First-principles data

vacuum-separated HfO2 (112) slab containing 8 cation planes and constructed from the tetragonal structure (space group P42/nmc), orientation given for a 3.6 × 3.6 × 5.2 Å bulk cell, top and bottom each with 3 × (O exchanged for 2 F) per 36 Å²
functional: r2SCAN+rVV10
remark: not checked against measurements; the film left that phase as it relaxed, and what it became depends on the search
interlayer relaxation between cation layers 1 and 2 relative to the bulk (numbered from the surface, averaged over both faces): -3.9 %
interlayer relaxation between cation layers 2 and 3 relative to the bulk (numbered from the surface, averaged over both faces): 8.9 %
interlayer relaxation between cation layers 3 and 4 relative to the bulk (numbered from the surface, averaged over both faces): 5.9 %
interlayer relaxation between cation layers 4 and 5 relative to the bulk (numbered from the surface, averaged over both faces): -0.1 %

vacuum-separated ZrO2 (001) slab containing 6 cation planes and constructed from the tetragonal structure (space group P42/nmc), orientation given for a 3.6 × 3.6 × 5.2 Å bulk cell, top and bottom each with 1 × (O exchanged for 2 F) per 26 Å²
functional: r2SCAN+rVV10
remark: not checked against measurements; the film left that phase as it relaxed, and what it became depends on the search
interlayer relaxation between cation layers 1 and 2 relative to the bulk (numbered from the surface, averaged over both faces): 1.6 %
interlayer relaxation between cation layers 2 and 3 relative to the bulk (numbered from the surface, averaged over both faces): 1.4 %
interlayer relaxation between cation layers 3 and 4 relative to the bulk (numbered from the surface, averaged over both faces): 1.4 %

vacuum-separated Hf0.5Zr0.5O2 (001) slab containing 4 cation planes and constructed from the tetragonal structure (space group P42/nmc), alternating Hf/Zr planes, 2 F substituting for each of 2 O per 26 Å² per side, indexed to a 3.6 × 3.6 × 5.2 Å cell
functional: r2SCAN+rVV10
remark: not checked against measurements; the film left that phase as it relaxed, and what it became depends on the search
interlayer relaxation between cation layers 1 and 2 relative to the bulk (numbered from the surface, averaged over both faces): -1.1 %
interlayer relaxation between cation layers 2 and 3 relative to the bulk (numbered from the surface, averaged over both faces): -2.2 %

unsupported 3-cation-layer slab model of the rutile (P42/mnm) TiO2 (001) surface, symmetry-restricted, without adsorbates
functional: r2SCAN+rVV10
remark: this method missed its lab check; keeps its phase only while its symmetry is held
interlayer relaxation between cation layers 1 and 2 relative to the bulk (numbered from the surface, averaged over both faces): -8.5 %